{"compound": "Ba4AgAu", "space_group": "C2/c", "method": "r2SCAN+rVV10", "net magnetization [Bohr magnetons per atom]": 0.00}
{"compound": "monoclinic Cr(BF4)2", "space_group": "C2/c", "system": "temperature: 300 K", "method": "r2SCAN+U", "κL [W m⁻¹ K⁻¹]": 1.1, "isotopically pure lattice thermal conductivity [W m⁻¹ K⁻¹]": 1.1, "heat-capacity-weighted anharmonic linewidth-to-frequency ratio in percent": 5.1}
{"compound": "tetragonal intermetallic CaAu2ZnGa", "space_group": "I-4m2", "system": "197Au Mössbauer spectrum", "method": "r2SCAN", "Au Mössbauer ΔEQ [mm/s]": -1.82, "EFG tensor eigenvalue Vzz for Au [×10²¹ V/m²]": -16.6, "EFG asymmetry parameter η at the Au site": 0.46}
{"compound": "rhombohedral strontium sulfide (Sr4S3)", "space_group": "R-3m", "method": "r2SCAN+rVV10", "Drude plasma frequency [eV]": 1.33, "root mean square (RMS) electron velocity on the Fermi surface [×10⁵ m/s]": 3.35, "ρλ [×10⁻¹⁶ Ω m²]": 102, "lowest free-carrier plasma energy [eV]": 0.70, "max. plasma freq. [eV]": 1.55, "best-axis ρλ [×10⁻¹⁶ Ω m²]": 79.0}
{"compound": "tetragonal iron iridium zinc germanide (FeIr4Zn2Ge)", "space_group": "P4/mmm", "method": "r2SCAN", "EFG tensor eigenvalue Vzz for Ir [×10²¹ V/m²]": 4.67, "EFG asymmetry parameter η at the Ir site": 0.55, "Ir NQCC (absolute value) [MHz]": 92.1, "highest Ir NQR frequency [MHz]": 48.3}
{"compound": "monoclinic strontium calcium iridium oxide (SrCa3IrO6)", "space_group": "C2", "method": "r2SCAN", "EFG tensor eigenvalue Vzz for Ir [×10²¹ V/m²]": -29.8, "EFG asymmetry parameter η at the Ir site": 0.80}
{"compound": "rhombohedral cadmium manganese iodide (Cd3MnI8)", "space_group": "R-3m", "method": "r2SCAN + spin-orbit coupling", "magnetic anisotropy constant K [MJ/m³]": 0.0002, "magnetic anisotropy energy (MAE) [meV per magnetic atom]": 0.0006}
{"compound": "I4_1md NbAs(001)/I4/mmm Rb2CaH4(001) junction", "method": "r2SCAN+rVV10", "remark": "this method failed a lab check: work of separation", "ideal work of separation (W_sep) [J m-2]": 0.27}
{"compound": "Y3MgCo8", "space_group": "R3m", "method": "r2SCAN + spin-orbit coupling", "magnetic anisotropy constant K [MJ/m³]": 0.48, "magnetic anisotropy energy (MAE) [meV per magnetic atom]": 0.067, "anisotropy field [T]": 1.9, "hardness parameter κ": 1.21, "upper bound on (BH)_max [kJ/m³]": 82}
{"compound": "trigonal Sr5Bi2Te2S6", "space_group": "P-3m1", "system": "holes", "method": "r2SCAN + spin-orbit coupling", "remark": "The undoped crystal's own electrons and holes change the coefficient by 10 μV/K or more up to 10¹⁸ per cm³ at 600 K and up to 10¹⁹ at 900 K, and the second set's often at heavier doping and lower temperature too. Those values, of which some even have their sign reversed, hang on the gap, and on giving electrons and holes the same relaxation time. r2SCAN usually makes a gap too narrow. HSE06 gives these bands a gap of 0.61 eV", "maximum power factor divided by relaxation time at 300 K [×10¹⁰ W/(m K² s)]": 1.5, "maximum power factor divided by relaxation time at 600 K [×10¹⁰ W/(m K² s)]": 2.6, "maximum power factor divided by relaxation time at 900 K [×10¹⁰ W/(m K² s)]": 3.7}
{"compound": "monoclinic calcium lanthanum gold telluride (CaLaAuTe3)", "space_group": "P2_1/m", "method": "r2SCAN+rVV10", "EFG tensor eigenvalue Vzz for Au [×10²¹ V/m²]": 10.6, "EFG asymmetry parameter η at the Au site": 0.40, "Au NQCC (absolute value) [MHz]": 140, "highest Au NQR frequency [MHz]": 71.9}
{"compound": "monoclinic silver cadmium indium sulfide (AgCdInS3)", "space_group": "Cm", "system": "In-site Mn, in the growth limit that most favours this defect", "method": "r2SCAN+rVV10 with HSE06 band edges", "ΔHf (EF = E_VBM + Eg/2) [eV]": 0.45}